Calculations on ordered W0.5Mo0.5SSe (P3m1) (-1.5% biaxial strain parallel to (0001)) with r2SCAN+D3(BJ) yield an energy relative to the unstrained cell of 7.379 meV/atom and a mean in-plane stress, positive in tension of -4.221 GPa.
With PET-OMat-S+D3(BJ) (machine-learned potential), we obtain for ordered MoS1.5Te0.5 (P3m1) ([0001] axis strained by +1.5%, remaining dimensions unchanged) an energy relative to the unstrained cell of 0.718 meV/atom and a uniaxial stress, positive in tension of 0.760 GPa.